Simulation summary

- K2Au8SnGe3 [Fmm2]: PBE mean bond length at the Ge site for 8-fold coordination 2.871 Å
- ordered PdSi0.5Ge0.5 [Pmc2_1, #26]: PBEsol mean bond length at the Ge site for 8-fold coordination 2.618 Å